Calculated properties

TS2 structure on the Hf–O cleavage pathway of Hf(OH)₃-OHf(OH)₃ (a molecular model of HfO₂) reacting with H₃PO₄ in water, no further explicit waters, etchant at 1 mol/L, a path on which the metal first binds the new group; at this point: H transfer by ωB97M-V/SMD//B3LYP-D4 → Hf-O Wiberg bond order (bond to the leaving group) 0.86, intrinsic atomic orbital (IAO) charge on the Hf center 1.81 e, q_IAO(leaving O) -0.83 e
transition state 3 in the aqueous-phase Hf–O scission of the HfO₂ model cluster Hf(OH)₃-OHf(OH)₃ by HF, no further explicit waters, etchant at 1 mol/L, a path on which the metal first binds the new group; at this point: Hf-O breaks by ωB97M-V/SMD//B3LYP-D4 → Hf-O Wiberg bond order (bond to the leaving group) 0.04, intrinsic atomic orbital (IAO) charge on the Hf center 1.89 e, q_IAO(leaving O) -0.84 e